DFT results

At the DFT-PBEsol level, randomly placed W atoms on Ti sites in cubic titanium(III) nitride (TiN) in Fm-3m (defect-to-lattice-site ratio 2.9:100, corresponding to 6% of the titanium positions) shows a typical distance from W to the nearest W of 4.55 Å, a typical distance from W to the nearest Ti of 2.93 Å, a typical distance from W to the nearest N of 2.12 Å, a typical distance from Ti to the nearest Ti of 2.96 Å, a typical distance from Ti to the nearest N of 2.10 Å and a typical distance from N to the nearest N of 2.96 Å.